First-principles data

Within DFT-HSE06, Nb on Mo's site beside C on S's site in free-standing monolayer 2H-MoS<sub>2</sub> (remark: such sites, shapes and spins missed their lab check) is found to have a Bader charge of the Nb atom in charge state -1 of 1.74 e, a d<sub>min</sub>(C–Mo) in charge state -1 of 2.00 Å, a Bader charge of the C atom in charge state -1 of -0.93 e, a net spin magnetic moment (q = -2) of 1 Bohr magnetons, a d<sub>min</sub>(Nb–C) in charge state -2 of 2.09 Å and a Bader charge of the Nb atom in charge state -2 of 1.74 e.